DFT results

Q: What does r2SCAN shifted to the HSE06 gap give for AlGaO$_{3}$ (space group Pna2$_{1}$, no. 33)?
A: The refractive index at long wavelengths is 1.79, the electronic permittivity is 3.20, the refractive index at 589 nm is 1.81, the birefringence at long wavelengths is 0.009, the birefringence at 589 nm is 0.009 and the Abbe number is 61.

Task: estimate the r2SCAN+rVV10 shifted to the HSE06 gap result for SnCuYTe$_{3}$ (space group P2$_{1}$/m, no. 11).
Answer: refractive index at long wavelengths 3.59, electronic permittivity 12.9, refractive index at 589 nm 4.79, birefringence at long wavelengths 0.300, birefringence at 589 nm 1.106 and onset of direct absorption at 1 per μm 1.84 eV

Q: What does r2SCAN shifted to the HSE06 gap give for W$_{2}$BiSmO$_{9}$ (space group Pnma, no. 62)?
A: The refractive index at long wavelengths is 2.14, the electronic permittivity is 4.57, the refractive index at 589 nm is 2.20, the birefringence at long wavelengths is 0.086, the birefringence at 589 nm is 0.099 and the Abbe number is 27.

Q: What does r2SCAN+rVV10 shifted to the HSE06 gap give for K3Bi2InS6 (space group C2/m)?
A: The refractive index at long wavelengths is 2.60, the electronic permittivity is 6.76, the refractive index at 589 nm is 2.84, the birefringence at long wavelengths is 0.229, the birefringence at 589 nm is 0.320 and the onset of direct absorption at 1 per μm is 3.00 eV.